| compound | case | functional | remark | isotropic ¹¹⁹Sn hyperfine coupling constant A_iso [MHz] | anisotropic part (A∥ − a)/2 of the ¹¹⁹Sn hyperfine interaction [MHz] |
|---|---|---|---|---|---|
| rutile stannic oxide | Zn atom occupying a Sn lattice site (Zn_Sn), charge 0, spin 1, about C2v symmetry, nucleus: Sn with 6 O at 2.03 to 2.08 Å, 3.59 Å from the atom with the most spin, mean of 4 alike | r2SCAN on HSE06 geometries | a lower, rearranged state exists; the isotropic part lacks core polarization | 18.2 | -0.50 |